Simulation summary

Q: What does rMS-RPBEl give for D022 InPd3?
A: The density of states within about 0.4 eV of the Fermi level is 0.613 states/eV per atom.

Task: estimate the optPBE-vdW result for In substituting for Ge (next to 1 Ga and 2 Ge) in Ca3Ga2Ge4 (C2/m) (1 in 12).
Answer: density of states within about 0.4 eV of the Fermi level 0.238 states/eV per atom

Q: What does DFT-PBEsol give for tetragonal Mn3NbTi2 (P4/mmm)?
A: The density of states within about 0.4 eV of the Fermi level is 0.959 states/eV per atom, the spin polarisation near the Fermi level is -2.17 % and the largest spin moment on one atom is 0.099 μB.

Q: What does LDA+SOC give for rhombohedral Ti2CSb (R-3m)?
A: The density of states within about 0.4 eV of the Fermi level is 0.825 states/eV per atom.

Task: estimate the DFT-r2SCAN result for Cr substituting for Mn in EuCu3Mn4O12 (Im-3) (1 in 8) (remark: not the ground state).
Answer: density of states within about 0.4 eV of the Fermi level 0.388 states/eV per atom, spin polarisation near the Fermi level 72.45 %, net spin moment of the cell 42.98 μB and largest spin moment on one atom 6.044 μB

Q: What does DFT-HSE06 give for MgZr2As2 (P4/mbm)?
A: The density of states within about 0.4 eV of the Fermi level is 0.309 states/eV per atom.

Task: estimate the DFT-PBEsol result for orthorhombic Cu3CaO4 (Cmmm).
Answer: density of states within about 0.4 eV of the Fermi level 0.349 states/eV per atom, spin polarisation near the Fermi level 3.27 % and largest spin moment on one atom 0.143 μB

Task: estimate the r²SCAN+SOC result for tetragonal Bi2Pt17PdSc4 (I4mm).
Answer: density of states within about 0.4 eV of the Fermi level 0.484 states/eV per atom

Q: What does DFT-PBEsol give for tetragonal Sn4Se5 (I4/m)?
A: The density of states within about 0.4 eV of the Fermi level is 0.451 states/eV per atom.

Q: What does DFT-PBEsol give for a neutral missing In atom (site 4 of 5) in tetragonal In12La3Mg (P4/mmm) (calculated in a cell of 32 atoms)?
A: The density of states within about 0.4 eV of the Fermi level is 0.501 states/eV per atom.

Task: estimate the r²SCAN+SOC result for As substituting for Sn in NiAs-type SnPt (P63/mmc) (1 out of 24).
Answer: density of states within about 0.4 eV of the Fermi level 0.324 states/eV per atom

Task: estimate the DFT-r2SCAN result for rhombohedral Y17SbB36 (R-3m).
Answer: density of states within about 0.4 eV of the Fermi level 0.265 states/eV per atom

Task: estimate the DFT-r2SCAN result for Y substituting for Hf (10-fold site) in Hf2PtGa2 (C2/m) (1 in 12).
Answer: density of states within about 0.4 eV of the Fermi level 0.562 states/eV per atom

Q: What does BEEF-vdW give for triclinic Ga4Zn12SrBa11 (P1)?
A: The density of states within about 0.4 eV of the Fermi level is 0.847 states/eV per atom.

Task: estimate the MGGAC result for a neutral Mg vacancy in BaMgAg (I4/mmm) (30-atom cell).
Answer: density of states within about 0.4 eV of the Fermi level 0.748 states/eV per atom

Q: What does r²SCAN+D3(BJ) give for Mo3VS3Se5 (P3m1)?
A: The density of states within about 0.4 eV of the Fermi level is 0.191 states/eV per atom, the spin polarisation near the Fermi level is -18.21 % and the largest spin moment on one atom is 1.012 μB.

Task: estimate the HISS result for Mo substituting for W (next to 4 Ta and 4 W) in Ta2W5 (R-3m) (1 in 20).
Answer: density of states within about 0.4 eV of the Fermi level 0.309 states/eV per atom

Task: estimate the DFT-HSE06 result for C substituting for O in cubic InCu6O8 (Fm-3m) (3.12% C substitution) (remark: doubtful: the k-mesh, or the interpolation on it, may be too coarse).
Answer: density of states within about 0.4 eV of the Fermi level 0.293 states/eV per atom

Task: estimate the DFT-r2SCAN result for Te substituting for Br (site 2 of 3) in monoclinic AuLa4Br5 (C2/m) (1 out of 15).
Answer: density of states within about 0.4 eV of the Fermi level 0.581 states/eV per atom

Task: estimate the DFT-r2SCAN result for tetragonal In4Pd5Sc (P4/mmm).
Answer: density of states within about 0.4 eV of the Fermi level 0.371 states/eV per atom

Task: estimate the SOGGA11 result for TiTaGe (I4/mmm).
Answer: density of states within about 0.4 eV of the Fermi level 0.676 states/eV per atom

Q: What does r²SCAN+SOC give for monoclinic In2Pd4LaSr9 (C2/m) (pair in the far arrangement)?
A: The density of states within about 0.4 eV of the Fermi level is 0.585 states/eV per atom.

Task: estimate the DFT-r2SCAN result for monoclinic Ta2FeS6 (C2/m).
Answer: density of states within about 0.4 eV of the Fermi level 0.185 states/eV per atom, spin polarisation near the Fermi level -22.26 % and largest spin moment on one atom 2.456 μB

Q: What does optB88-vdW give for a neutral Co-on-Ni antisite (6-fold site) in Sc3Co2Ni7 (C2/m) (36-atom cell)?
A: The density of states within about 0.4 eV of the Fermi level is 1.079 states/eV per atom, the spin polarisation near the Fermi level is -31.84 %, the net spin moment of the cell is 10.57 μB and the largest spin moment on one atom is 1.215 μB.

Task: estimate the DFT-PBEsol result for Zr substituting for La (3-fold site) in La7Pt2Te2 (Imm2) (1 in 21).
Answer: density of states within about 0.4 eV of the Fermi level 1.110 states/eV per atom

Q: What does DFT-r2SCAN give for monoclinic Sn4Au2Sr3 (C2/m)?
A: The density of states within about 0.4 eV of the Fermi level is 0.370 states/eV per atom, the shear modulus (Hill average) is 26.30 GPa, the Young's modulus (Hill average) is 67.05 GPa, the Poisson's ratio (Hill average) is 0.275, the longitudinal speed of sound in a polycrystal is 3.415 km/s and the transverse speed of sound in a polycrystal is 1.904 km/s.

Task: estimate the DFT-PBEsol result for tetragonal Pd3NiMn4 (I4/mmm) (remark: not the ground state).
Answer: density of states within about 0.4 eV of the Fermi level 0.603 states/eV per atom, spin polarisation near the Fermi level -40.72 %, largest spin moment on one atom 3.746 μB, magnetocrystalline anisotropy (positive for an easy axis) 0.004 meV/atom, magnetocrystalline anisotropy per volume (positive for an easy axis) 0.043 MJ/m³ and orbital moment of the most magnetic element 0.010 μB

Task: estimate the vdW-DF-C09 result for Mg at a substitutional site in gray antimony (Sb) (1 out of 32).
Answer: density of states within about 0.4 eV of the Fermi level 0.234 states/eV per atom

Task: estimate the DFT-r2SCAN result for tetragonal Sn2InTe4 (I-42d).
Answer: density of states within about 0.4 eV of the Fermi level 0.319 states/eV per atom

Q: What does DFT-PBEsol give for Si substituting for C in trigonal Mo3Nb3CN5 (P3m1) (1 out of 4)?
A: The density of states within about 0.4 eV of the Fermi level is 0.435 states/eV per atom.

Q: What does r²SCAN+D3(BJ) give for Nb3B2 (P4/mbm)?
A: The density of states within about 0.4 eV of the Fermi level is 0.288 states/eV per atom.

Q: What does PBEsol+SOC give for Gd substituting for Y in tetragonal Pd5YTe (P4/mmm) (1 out of 4)?
A: The density of states within about 0.4 eV of the Fermi level is 0.360 states/eV per atom, the net spin moment of the cell is 7.015 μB, the largest spin moment on one atom is 6.765 μB and the largest orbital moment on one atom, in size is 0.025 μB.